When trigonal Ag$_{2}$PtMg$_{3}$ in P-3m1, No. 164 (compare: mixture) is calculated with RPBE against the same mixture relaxed again, the E$_{RPBE}$(compound) − E$_{RPBE}$(competing-phase mixture) is 2 meV/atom.
When Al4SiC4 in Pnma (compare: mixture) is calculated with RPBE against the same mixture relaxed again, the E$_{RPBE}$(compound) − E$_{RPBE}$(competing-phase mixture) is 31 meV/atom.
We ran RPBE against the same mixture relaxed again on orthorhombic MgBa$_{2}$Te$_{3}$ in Pnma, No. 62 (compare: mixture) and found that its E$_{RPBE}$(compound) − E$_{RPBE}$(competing-phase mixture) is 22 meV/atom.
When hexagonal CrTiAs in P-62m, No. 189 (compare: mixture) is calculated with RPBE against the same mixture relaxed again, the E$_{RPBE}$(compound) − E$_{RPBE}$(competing-phase mixture) is 73 meV/atom.